Formula	Space group	Case	Functional	Remark	Result
Na3GaF6	R-3	Zn substituting for Ga, 1 in 4	DD-RSH-CAM	-	total spin moment m_s of the cell 1 Bohr magnetons
CaMnC2O6	R-3	bismuth on the manganese site (Bi_Mn), site fraction 1/4	LDA+U	-	total spin moment m_s of the cell 16 Bohr magnetons; maximum spin magnetic moment on a single atom 4.685 Bohr magnetons
Ti2HgBr4	C2/m	neutral Br vacancy (site 2 of 2), 28-atom cell	HLE17	doubtful	total spin moment m_s of the cell 5 Bohr magnetons; maximum spin magnetic moment on a single atom 1.730 Bohr magnetons
chalcopyrite MgSiP2	-	niobium on the silicon site (Nb_Si), site fraction 1/10	DFT (r2SCAN)	-	total spin moment m_s of the cell 0.998 Bohr magnetons; maximum spin magnetic moment on a single atom 0.650 Bohr magnetons
ZnInAlTe4	I-4	zirconium on the indium site (Zr_In), site fraction 1/5	GAM	-	total spin moment m_s of the cell 0.994 Bohr magnetons; maximum spin magnetic moment on a single atom 0.638 Bohr magnetons
Ba5Bi2O2	P4/mmm	tin on the bismuth site (Sn_Bi) (12-fold site), site fraction 1/8	DFT (r2SCAN)	doubtful	total spin moment m_s of the cell 0.500 Bohr magnetons; maximum spin magnetic moment on a single atom 0.247 Bohr magnetons
Ca2PtO4	Cmmm	neutral Ca vacancy, 28-atom cell	DFT (r2SCAN)	-	total spin moment m_s of the cell 1.948 Bohr magnetons; maximum spin magnetic moment on a single atom 0.193 Bohr magnetons
Ba2ZnAsSb	P2_1/m	selenium on the arsenic site (Se_As), x_Se = 12.5%	r2SCAN+D4	doubtful: the moment doesn't fit the electron count, so bands are partly filled on this k-mesh	total spin moment m_s of the cell 0.611 Bohr magnetons; maximum spin magnetic moment on a single atom 0.024 Bohr magnetons
akimotoite (MgSiO3)	R-3	arsenic on the magnesium site (As_Mg), site fraction 1/8	r2SCAN+rVV10	-	total spin moment m_s of the cell 1 Bohr magnetons; maximum spin magnetic moment on a single atom 0.329 Bohr magnetons
Ba2LaRuO6	P-1	strontium on the barium site (Sr_Ba), site fraction 1/6	r2SCAN+D3(BJ)-ATM	not the ground state	total spin moment m_s of the cell 9 Bohr magnetons; maximum spin magnetic moment on a single atom 1.822 Bohr magnetons
PH4I	P4/nmm	germanium on the phosphorus site (Ge_P), site fraction 1/8	v2-sregTM	-	total spin moment m_s of the cell 0.986 Bohr magnetons; maximum spin magnetic moment on a single atom 0.075 Bohr magnetons
HgZn5S6	P3m1	bismuth on the sulfur site (Bi_S) (site 5 of 6), site fraction 1/24	r2SCAN0	doubtful	total spin moment m_s of the cell 0.000 Bohr magnetons; maximum spin magnetic moment on a single atom 0.000 Bohr magnetons